Simulation summary

beta-gallium sesquioxide (space group C2/m), barium-on-gallium substitution, Ga tetrahedral site, q = -1, defect density 1e20 cm⁻³, without phonon–carrier scattering by PBEsol (partly with r2SCAN force constants) + T-matrix and Boltzmann transport (remark: the same calculation in r2SCAN missed its lab check on dopants that give free carriers) -> mean phonon-defect scattering rate from the mass change alone (1.5 THz) 0.60 ns⁻¹, mean phonon-defect scattering rate from the mass change alone (2 THz) 3.3 ns⁻¹, mean phonon-defect scattering rate from the mass change alone (3 THz) 43 ns⁻¹, mean phonon-defect scattering rate from the mass change alone (4 THz) 29 ns⁻¹, mean phonon-defect scattering rate from the mass change alone (6 THz) 19 ns⁻¹